DFT results

At the hybrid DFT (HSE06) level, Cu2InAlS4 (space group I-42m) (-4.5% uniaxial strain along [001], other dimensions held) shows a mean distance to the nearest neighbour of 2.281 Å, a shortest distance from S to its first shell of neighbours of 2.243 Å and a longest distance from S to its first shell of neighbours of 2.455 Å.
At the DFT (r2SCAN) level, Ni2OS11Ta4 (space group Cm) shows a density of 5.947 g/cm³, a mean distance to the nearest neighbour of 2.227 Å, a lattice constant a of 8.177 Å, a lattice constant b of 8.017 Å, a lattice constant c of 10.32 Å and a β of the conventional cell of 92.48 °.
At the PET-OMat-S (machine-learned potential) level, VMoSiGe3 (space group Cm) shows a shear modulus (Hill average) of 117.9 GPa, a Young's modulus (Hill average) of 280.5 GPa, a highest zone-centre vibration of the computed cell of 318.8 cm⁻¹, an energy of mixing from VMoSi4 and VMoGe4 in the C2/m structure of 24.98 meV/atom, a Poisson's ratio (Hill average) of 0.190 and a longitudinal speed of sound in a polycrystal of 6.439 km/s.
At the hybrid DFT (HSE06) level, TiTaW2Si2 (space group Fmm2) shows a density of states within about 0.2 eV of the Fermi level of 0.559 states/eV per atom.
According to r2SCAN+D3(BJ)+SOC, TiSnS2Te2 (space group P3m1) has a density of states within about 0.2 eV of the Fermi level of 0.284 states/eV per atom.
At the HISS level, Hf2PtS2Se4 (space group P3m1) shows a calculated band gap of 1.14 eV.
At the SOGGA11-X level, B3LiN6Sr4 (space group Im-3m) shows a calculated smallest direct gap of 6.008 eV.
According to DFT-PBEsol, AlCFe2La2Si (space group Cm) has a calculated band gap of 0.00 eV.